PBEsol on HSE06 bands+SOC gives the Li-Sc-Au-In compound LiScAuIn [F$\bar{4}$3m] a directionally averaged electron mobility at 300 K of 136.2 cm2/V·s and a hole mobility μ$_h$ at 300 K (averaged over directions) of 253.9 cm2/V·s.